Computed values

B2NP (P-4m2), +2.4% biaxial strain in the (001) plane, other dimensions held; PBEsol; hole eff. mass (directional harmonic avg.): 0.283 m₀; elastic strain energy: 16.01 meV atom⁻¹; mean in-plane stress σ∥ (positive = tensile): 12.08 GPa
Rb2AuAgTe2 (C2/m); mTASK; hole eff. mass (directional harmonic avg.): 0.696 m₀